First-principles data

We ran DFT-r2SCAN on AgAsS in Pnma and found that its lattice parameter a is 12.03 angstrom, its unit cell dimension b is 3.873 angstrom, its lattice parameter c is 6.040 angstrom, its mass density is 5.073 g/cm3, its mean NN distance is 2.326 angstrom and its shortest interatomic distance is 2.222 angstrom.
We ran r2SCAN+D3(BJ) on germanium at the gallium position in 2H-gallium(II) sulfide (1 in 16) and found that its lattice parameter a is 3.590 angstrom, its lattice parameter c is 15.50 angstrom, its mean distance between the dopant and its 4 nearest neighbours is 2.422 angstrom and its volume change per atom is 0.524 %.